| Crystal | Space group | Case | Method | Result |
|---|---|---|---|---|
| Mn2CoAl3 | #123 | (100) surface, top layer a half layer of Mn2Co, then 3 Al | r²SCAN | outer atoms move out from slab middle (Mn) -0.02 Å; outer atoms move out from slab middle (Co) 0.01 Å |
| V10Si6C | #162 | (0001) surface, top layer a half layer of V, then V3Si3 | r²SCAN | outer atoms move out from slab middle (V) -0.04 Å |
| NaEuAsS4 | #40 | (110) surface, top layer S, then S and S | r²SCAN | outer atoms move out from slab middle (S) -0.01 Å |
| BaAg6F12 | #166 | (10-11) surface, top layer Ag (out of AgF2), then 2 F (out of AgF2) and 2 F | r²SCAN | outer atoms move out from slab middle (Ag) -0.42 Å |
| ilmenite zinc tin trioxide | - | (10-14) surface, top layer O, then 2 O | r²SCAN | outer atoms move out from slab middle (O) 0.00 Å |
| ThCr2Si2-type SrCo2P2 | - | (101) surface, top layer P, then Co | r²SCAN | outer atoms move out from slab middle (P) 0.00 Å |
| Gd2Ni2In | #65 | (110) surface, top layer Gd, then Ni | r²SCAN | outer atoms move out from slab middle (Gd) -0.13 Å |
| In5S7 | C2/m | (101) surface, ending in S over S and S | r²SCAN | outer atoms move out from slab middle (S) -0.16 Å |